Computed values

In6Ga2TeSe7, Cd(In) (site 3 of 6) in a sheet, 1/12 substitution; DFT-PBEsol; cell spin magnetic moment 1 μB; largest on-site spin moment 0.100 μB
Ba2UNiO6 (Fm-3m, no. 225), V(U)^{×}, supercell size: 40 atoms; BLYP+U (remark: doubtful: the moment doesn't fit the electron count, so bands are partly filled on this k-mesh); cell spin magnetic moment 6.302 μB; largest on-site spin moment 1.742 μB